According to PBEsol, Al4 As1 P3 (space group I-42m) has an elastic constant C13 of 63.32 GPa, an elastic constant C33 of 122.6 GPa, an elastic constant C44 of 57.50 GPa, a Poisson's ratio (Hill average) of 0.275, a Vickers hardness (empirical estimate) of 6.663 GPa and a longitudinal speed of sound in a polycrystal of 7.225 km/s.
According to PBE, Cd2 Mn1 Rh1 (space group Fm-3m) (under 6 GPa pressure) has a volume of 16.3 Å³ per atom.
At the HSE06 level, K1 O6 Sc1 Ti2 (space group Amm2) shows a calculated smallest direct gap of 4.641 eV.
According to PBEsol, Mg1 O7 Zn6 (space group R3m) has a lattice constant a of 3.222 Å, a lattice constant c of 55.09 Å, a density of 5.317 g/cm³ and a mean distance to the nearest neighbour of 1.969 Å.
According to PBEsol, Al2 Ga1 O6 Sc1 (space group R3) (+2.25% shear, axes [1-100] and [0001]) (remark: doubtful) has a hole mass (harmonic mean over directions) of 4.051 m_e.
At the GW (G₀W₀@PBEsol) level, Al1 In1 N4 Sc2 (space group P4/mmm) shows a calculated smallest direct gap of 1.918 eV.
At the PET-OMat-S (machine-learned potential) level, KEuHfNbO6 (space group F-43m) (remark: without LO-TO splitting) shows a highest zone-center phonon frequency of 842 cm⁻¹.
According to PBE, NiAs-type manganese monoselenide (+3% (0001) biaxial strain) has a net magnetic moment of 0.00 μB per atom.
According to PBEsol, Ge1 Mg2 O6 Ti1 (space group R3) (under 5 GPa pressure) has a calculated smallest direct gap of 3.393 eV.
At the PBEsol level, Al3Pd2 (space group P-3m1) (on the lattice of Al3Ni2) shows a calculated band gap of 0.00 eV.
At the PBEsol level, Cd3 Ga3 K2 (space group R3m) (remark: doubtful) shows a mean distance to the nearest neighbour of 3.069 Å and a lattice constant c of 25.03 Å.
At the PBE level, MgZnSe2 (space group R-3m) (-2% uniaxial strain along [0001]) shows a lattice constant a of 3.869 Å, a lattice constant c of 18.46 Å, a density of 5.154 g/cm³, a mean distance to the nearest neighbour of 2.699 Å, a shortest distance from Se to its first shell of neighbours of 2.686 Å and a longest distance from Se to its first shell of neighbours of 2.739 Å.
At the PBEsol level, Al1 In1 N3 Sc1 (space group Cm) (-3.6% (001) biaxial strain) shows an energy relative to the unstrained cell of 31.29 meV/atom and a mean in-plane stress, positive in tension of -7.211 GPa.
At the SevenNet-l3i5 (machine-learned potential) level, a two-dimensional structure of Ga1 In1 S2 shows a mean in-plane Young's modulus of the sheet of 41.33 N/m.
At the PBEsol level, Au2 O2 Se1 (space group I4/mmm) shows a calculated band gap of 0.00 eV.
At the PBEsol level, Co7 Mo3 Nb2 Zr1 (space group R3m) shows a density of states within about 0.4 eV of the Fermi level of 1.274 states/eV per atom, a spin polarisation near the Fermi level of -2.45 % and a largest spin moment on one atom of 0.597 μB.